{"formula": "Cs2GeCl6", "sg": "Fm-3m", "experiment": "formation enthalpy -1451 kJ/mol, or -1.671 eV/atom (single crystal, 298 K)", "xc": "PW91", "remark": "doubtful: it includes the strain energy of another functional's geometry", "formation energy from the elements [eV/atom]": -1.45}
{"formula": "PtTiSi2", "sg": "Pmn21, orthorhombic", "xc": "PBE", "formation energy from the elements [eV/atom]": -0.61}
{"formula": "SnZnAs2", "sg": "P3m1, trigonal", "experiment": "SnZnAs2 (I-42d): formation enthalpy -58.6 kJ/mol", "xc": "LDA", "formation energy from the elements [eV/atom]": -0.10}
{"formula": "defect chalcopyrite Al2CdTe4", "xc": "MS2", "formation energy from the elements [eV/atom]": -0.49}
{"formula": "V2CO2", "sg": "I-4m2, tetragonal", "case": "isolated sheet, 1L", "xc": "PBE+D3(BJ)", "formation energy from the elements [eV/atom]": -1.17}
{"formula": "AlGa4As5", "sg": "Imm2, orthorhombic", "xc": "PET-OMAD-S (machine-learned potential)", "formation energy from the elements [eV/atom]": -0.33}
{"formula": "Ba2YTaO6", "sg": "Fm-3m", "xc": "PBE", "remark": "doubtful: it includes the strain energy of another functional's geometry", "formation energy from the elements [eV/atom]": -3.23}
{"formula": "AgFe3", "sg": "Pm-3m, cubic", "xc": "PBEsol", "formation energy from the elements [eV/atom]": 0.35}
{"formula": "MoSiC2", "sg": "P-4m2, tetragonal", "xc": "PBEsol", "formation energy from the elements [eV/atom]": 0.41}
{"formula": "Ir3Ce", "sg": "R-3m, rhombohedral", "xc": "SCAN", "remark": "doubtful: it includes the strain energy of another functional's geometry", "formation energy from the elements [eV/atom]": -0.69}
{"formula": "SrBa2F6", "sg": "P-3m1", "xc": "WC", "remark": "doubtful: it includes the strain energy of another functional's geometry", "formation energy from the elements [eV/atom]": -3.88}
{"formula": "ZnTe", "sg": "P6422, hexagonal", "experiment": "ZnTe (F-43m): formation enthalpy -119.3 kJ/mol (298 K)", "xc": "PBEsol", "formation energy from the elements [eV/atom]": -0.27}
{"formula": "β-GaSe", "experiment": "GaSe (phase not stated): formation enthalpy -161.2 kJ/mol", "xc": "PBE+D3(BJ)", "formation energy from the elements [eV/atom]": -0.56}
{"formula": "Re2AuAgO8", "sg": "I-4, tetragonal", "xc": "LDA", "remark": "doubtful: it includes the strain energy of another functional's geometry", "formation energy from the elements [eV/atom]": -1.38}
{"formula": "D022 Pd3Nb", "xc": "PET-MAD-S 1.6 (machine-learned potential)", "formation energy from the elements [eV/atom]": -0.44}
{"formula": "SnFe2Ge", "sg": "P-6m2, hexagonal", "xc": "optB88-vdW", "remark": "doubtful: it includes the strain energy of another functional's geometry", "formation energy from the elements [eV/atom]": 0.00}
{"formula": "HfSiC2", "sg": "P3m1, trigonal", "xc": "PET-OMAD-S (machine-learned potential)", "formation energy from the elements [eV/atom]": -0.07}
{"formula": "Ga6As3PN2", "sg": "P1, triclinic", "xc": "LDA", "formation energy from the elements [eV/atom]": -0.44}
{"formula": "Rb2Mg2Br3I3", "sg": "P-6m2", "xc": "BLYP+D3", "formation energy from the elements [eV/atom]": -2.01}
{"formula": "W2CoNi", "sg": "Pmmm", "xc": "PET-OMat-S (machine-learned potential)", "formation energy from the elements [eV/atom]": 0.06}
{"formula": "GaInAl2Te2Se2", "sg": "C2, monoclinic", "xc": "PBEsol", "formation energy from the elements [eV/atom]": -0.32}
{"formula": "Bi2Sb2S3Te3", "sg": "Cm", "xc": "r²SCAN+rVV10", "remark": "doubtful: it includes the strain energy of another functional's geometry", "formation energy from the elements [eV/atom]": -0.25}
{"formula": "TiHf3N2", "sg": "Amm2, orthorhombic", "xc": "PET-OMat-S (machine-learned potential)", "formation energy from the elements [eV/atom]": -1.29}
{"formula": "Sn3S4Se2", "sg": "C2/m, monoclinic", "case": "isolated sheet, 1L", "xc": "SevenNet-0+D3(BJ) (machine-learned potential)", "formation energy from the elements [eV/atom]": -0.42}